SevenNet-l3i5+D3(BJ) (machine-learned potential) predicts that Y2CI2 (P-3m1, trigonal) has a compression modulus of 40 GPa.
r²SCAN gives CdZn6S7 (R3m) a volume per atom of 20 Å³/atom.
r2SCAN+D3(BJ) gives C6H2Cl2O4 (P21/c) (at 1.5 GPa) a m_h* (harmonic average over directions) of 2.512 m_0.
HSE06+D3 gives N2O (Pnma) (+1.12% shear strain between [001] and [100]) a nearest-neighbor distance averaged over all atoms of 1.146 Å, a shortest N nearest-neighbour distance of 1.125 Å and a longest N–X distance (X = first-shell neighbor) of 1.187 Å.